Computed values

two-step ruthenium thermal ALD on a Ru(0001) substrate with a Ru(CH2CHCH2)2(COD)–O2 pulse sequence, doses: 10 Pa for 2 s then 100 Pa for 10 s, with 5 s purges, cod: 1,5-cyclooctadiene by a mean-field microkinetic model on rev-vdW-DF2 (worse than guessing on published processes) (remark: this model missed its lab check; the model has no sink for the precursor's carbon, so any that stays limits growth; no growth of Ru, with solid C favoured; that may be false, as this functional puts deposition too far uphill) -> net Ru loading per cycle at T = 300 °C 0.00 atoms/nm²